First-principles data

With PBE+D3(BJ), we obtain for an ultrathin sheet of rhombohedral Sb$_2$SeTe$_2$ [R3m] (2 layers) an average nearest-neighbor distance ⟨d$_{NN}$⟩ of 2.946 Å, an out-of-plane distance between the outermost atoms of 17.03 Å and an average layer-to-layer distance of 9.783 Å.
With DFT-PBE, we obtain for a (101) film of CuO (about 8 Å thick, with Se for the outermost O) an average nearest-neighbor distance ⟨d$_{NN}$⟩ of 1.989 Å, an out-of-plane distance between the outermost atoms of 8.051 Å and a nearest-neighbour separation between a substitutional atom and the host film of 2.271 Å.